DFT results

When InSb (space group Cmcm) is calculated with LDA, the density of states within about 0.4 eV of the Fermi level is 0.419 states/eV per atom.
When TaSn2Pt2Te10 (space group C2/m) is calculated with r²SCAN+D3(BJ), the density of states within about 0.4 eV of the Fermi level is 0.446 states/eV per atom.
We ran PBEsol on TaMo15 (space group Pm-3m) and found that its density of states within about 0.4 eV of the Fermi level is 0.598 states/eV per atom.
When PuPt3 (space group P4/mmm) is calculated with PBEsol (remark: not the ground state), the density of states within about 0.4 eV of the Fermi level is 2.165 states/eV per atom and the largest spin moment on one atom is 4.323 μB.
We ran r²SCAN+rVV10 on Hf2TaNbS8 (space group P3m1) and found that its density of states within about 0.4 eV of the Fermi level is 0.338 states/eV per atom, its shear modulus (Hill average) is 29.56 GPa, its Young's modulus (Hill average) is 71.89 GPa, its elastic constant C11 is 156.3 GPa, its elastic constant C12 is 34.66 GPa and its elastic constant C13 is 9.26 GPa.
When BaSrCr4O8 (space group P-31m) is calculated with r2SCAN, the density of states within about 0.4 eV of the Fermi level is 0.377 states/eV per atom, the spin polarisation near the Fermi level is 99.98 % and the largest spin moment on one atom is 2.868 μB.
When GeSc2S2Te2 (space group Pmm2) (at p = 0.5 GPa) is calculated with LDA (remark: doubtful), the density of states within about 0.4 eV of the Fermi level is 0.128 states/eV per atom.
When Mn3Pt (space group P-4m2) (+4.5% equibiaxial strain in (100), other strain components zero) is calculated with r2SCAN, the density of states within about 0.4 eV of the Fermi level is 0.557 states/eV per atom and the largest spin moment on one atom is 3.626 μB. Experimentally, unstrained Mn3Pt (phase not stated) has an ordered moment of 3 μB (for Mn, triangular structure, neutron diffraction).
When V3Co4Ge2Si2 (space group Immm) is calculated with BLYP, the density of states within about 0.4 eV of the Fermi level is 0.966 states/eV per atom.
We ran HISS+SOC on PbSi5Ge6 (space group P3m1) (at p = 1 GPa) and found that its density of states within about 0.4 eV of the Fermi level is 0.106 states/eV per atom.
When Ta2WNbSe8 (space group P-6m2) is calculated with r²SCAN+rVV10, the density of states within about 0.4 eV of the Fermi level is 0.516 states/eV per atom.
We ran vdW-DF2 on CoFe3N4 (space group Pmm2) and found that its density of states within about 0.4 eV of the Fermi level is 0.602 states/eV per atom.
We ran r2SCAN on Fe2Pt3Al (space group Cmmm) (non-spin-polarized) and found that its density of states within about 0.4 eV of the Fermi level is 1.371 states/eV per atom.
When 2H-TaS2 (space group P63/mmc) is calculated with LDA+SOC, the density of states within about 0.4 eV of the Fermi level is 0.603 states/eV per atom and the energy relative to the Fmm2 structure is -1.26 meV/atom.
When AgCu2O4 (space group Imma) (-1.5% equibiaxial strain in (010), other strain components zero) is calculated with MS0, the density of states within about 0.4 eV of the Fermi level is 0.414 states/eV per atom.
We ran OFR2 on CuSn2O3 (space group P4mm) (uniaxially strained by -0.75% along [110]) and found that its density of states within about 0.4 eV of the Fermi level is 0.253 states/eV per atom.
We ran r²SCAN+D4 on As10Te3 (space group R-3m) and found that its density of states within about 0.4 eV of the Fermi level is 0.166 states/eV per atom.
When Al5Ag (space group Pmma) is calculated with r2SCAN, the density of states within about 0.4 eV of the Fermi level is 0.341 states/eV per atom.
We ran r2SCAN on YBa2Ag3O6 (space group P4/mmm) (at 12 GPa) and found that its density of states within about 0.4 eV of the Fermi level is 0.097 states/eV per atom.
When Ni8As2P (space group C2/m) (+0.8% (001) biaxial strain) is calculated with PBEsol, the density of states within about 0.4 eV of the Fermi level is 0.565 states/eV per atom, the energy relative to the unstrained cell is 1.004 meV/atom and the mean in-plane stress, positive in tension is 1.754 GPa.
We ran LDA on CoNiCl6 (space group P-31m) (remark: doubtful: the average over energy may be far from the value at the Fermi level itself, and can even change the other way) and found that its density of states within about 0.4 eV of the Fermi level is 0.654 states/eV per atom.
We ran r2SCAN on CrAg3Te4 (space group Imm2) and found that its density of states within about 0.4 eV of the Fermi level is 0.534 states/eV per atom, its spin polarisation near the Fermi level is 29.42 %, its largest spin moment on one atom is 3.292 μB and its energy relative to the P-43m order is 4.922 meV/atom.
We ran SG4 on Y4RuNi3 (space group I4/mmm) (+1.5% (001) biaxial strain) and found that its density of states within about 0.4 eV of the Fermi level is 0.647 states/eV per atom.
We ran r²SCAN+rVV10 on Nb2WVO8 (space group Cmmm) (remark: not the ground state) and found that its density of states within about 0.4 eV of the Fermi level is 0.437 states/eV per atom and its spin polarisation near the Fermi level is 2.76 %.
We ran r2SCAN on TaW4MoAs6 (space group P3m1) (uniaxially strained by +1.6% along [0001]) and found that its density of states within about 0.4 eV of the Fermi level is 0.984 states/eV per atom, its energy relative to the unstrained cell is 2.956 meV/atom and its uniaxial stress, positive in tension is 3.134 GPa.
When Ta3Pb (space group I-42m) is calculated with PBEsol, the density of states within about 0.4 eV of the Fermi level is 0.594 states/eV per atom.
When In2Au4BiSb (space group Amm2) (uniaxially strained by -1.6% along [010]) is calculated with vdW-DF, the density of states within about 0.4 eV of the Fermi level is 0.380 states/eV per atom.
We ran PBEsol on Ti8CoZn3 (space group P4/mmm) (applied [110]–[001] shear of +4.5%) and found that its density of states within about 0.4 eV of the Fermi level is 0.907 states/eV per atom, its spin polarisation near the Fermi level is -0.46 %, its largest spin moment on one atom is 0.335 μB, its energy relative to the unstrained cell is 9.596 meV/atom and its shear stress is 4.595 GPa.
We ran AM05 on CaAgZnSi2 (space group F222) (F222 configuration) and found that its density of states within about 0.4 eV of the Fermi level is 0.213 states/eV per atom.
We ran LDA on Zr4S5Se2Te (space group P3m1) (remark: doubtful: the average over energy may be far from the value at the Fermi level itself, and can even change the other way) and found that its density of states within about 0.4 eV of the Fermi level is 0.498 states/eV per atom.
When SnTe2 (space group Fd-3m) is calculated with WC, the density of states within about 0.4 eV of the Fermi level is 0.675 states/eV per atom.
When NbPtAg3Pd (space group Pm) (Pm order) is calculated with r²SCAN-L, the density of states within about 0.4 eV of the Fermi level is 0.662 states/eV per atom.